{"compound": "Sr2Cu4As3P", "space_group": "P-4m2", "method": "DFT (r2SCAN)", "ratio of absorption cross-section to particle volume for a small sphere suspended in water at wavelengths of 400 to 700 nm [μm²/μm³]": 16, "ratio of absorption cross-section to particle volume for a small sphere suspended in water at wavelengths of 700 to 1350 nm [μm²/μm³]": 11}
{"compound": "ZrSn2", "space_group": "Fddd, orthorhombic", "method": "DFT (r2SCAN)", "ratio of absorption cross-section to particle volume for a small sphere suspended in water at wavelengths of 400 to 700 nm [μm²/μm³]": 11, "ratio of absorption cross-section to particle volume for a small sphere suspended in water at wavelengths of 700 to 1350 nm [μm²/μm³]": 5.0}